Calculated properties

Ga5PAs2Sb2 (Imm2), (100) surface, 8.3 Å film; BLYP; IP: 4.5 eV
ordered MgS0.2Se0.6Te0.2 (100) surface (Imm2, No. 44), 6.4 Å film; PBE; IP: 5.4 eV
ordered AlIn0.5Ga0.5O3 (10-10) surface (P-3m1, No. 164), 10.9 Å film; revPBE; IP: 5.7 eV
disodium acetylide (NaC) (I4_1/acd, No. 142), (110) slab, 11.8 Å film; PBE; IP: 4.9 eV
ZrO2 (P42/nmc), (100) surface, 5.4 Å film; PBEsol; IP: 4.8 eV
ordered Mg0.5Zn0.5O (11-20) surface (P3m1, No. 156), 8.2 Å film; HSE06; IP: 6.9 eV
ordered Mg0.5Zn0.5S0.5Se0.5 (11-20) surface (P3m1, No. 156), 8.1 Å film; PBE0@PBE; IP: 7.3 eV
CrAsS4, sheet; PBE (remark: not the ground state); IP: 5.9 eV
tetragonal strontium magnesium tungstate (100) surface, 11.0 Å film; r2SCAN; IP: 5.6 eV
WMoTe4 (Cm), sheet, 1 layer; vdW-DF-cx; IP: 4.8 eV
ordered Sn0.5Si0.5 (001) surface (Pmma, No. 51), 12.2 Å film, hydrogen-capped; PBE; IP: 4.4 eV
K4HgP2 (R-3m), (11-20) surface, 11.2 Å film; PBEsol; IP: 2.7 eV
2H-WSSe (P63mc), sheet, 3 layers; r2SCAN+D3(BJ) (remark: doubtful); IP: 5.8 eV
zinc blende Sn0.5Ge0.5 (110) surface, 6.6 Å film, hydrogen-capped; PBE; IP: 4.7 eV
β-gallium monosulfide, 2D form, 1 layer; PBE0@PBE; IP: 7.1 eV; vs experiment: GaS (P63/mmc): ionisation energy = 6.5 eV
epsilon-indium(II) selenide, 2D form, 2 layers; PBE+D3(BJ); IP: 5.6 eV
aluminium monoxycarbide (Al2CO) (P-6m2, No. 187), (11-20) slab, 3.5 Å film; HSEsol; IP: 6.1 eV
wurtzite indium mononitride (10-10) surface, 12.4 Å film; PBE; IP: 5.1 eV
ordered Hf0.4Zr0.6S2 (C2/m, No. 12), 2D form, 2 layers; PBE+D3(BJ); IP: 6.4 eV
tetragonal AISe (110) surface, 6.4 Å film; PBE+D3; IP: 5.6 eV
cotunnite-type CaH2 (Pnma), (100) surface, 5.9 Å film; HSE06@PBE; IP: 6.1 eV
GaBAl2As2Sb2 (010) surface (Cm, No. 8), 10.0 Å film; PBE0@PBE; IP: 5.7 eV
GeBi2Te4 (R-3m, No. 166), 2D form, 2 layers; LDA+SOC; IP: 5.0 eV
Sn3SSe5 (Cm, No. 8), 2D form, 4 layers; LDA (remark: doubtful); IP: 6.1 eV